Simulation summary

| Compound | Space group | Method | Energy of mixing ΔE_mix (reference states: WO3 and MoO3, both in space group P21/c) [meV atom⁻¹] |
|---|---|---|---|
| MoO6W | P-1 | PBE+rVV10L+U | 4.938 |